Calculated properties

At the ωB97M-V//ωB97X-D3(BJ) level, gaseous Fe(cod) (name: (1,5-cyclooctadiene)iron) (remark: not checked against measurements; a ground state's spin is unsure; spin-contaminated; more diffuse functions might bind the anion more) shows an anion vertical detachment energy of 0.12 eV.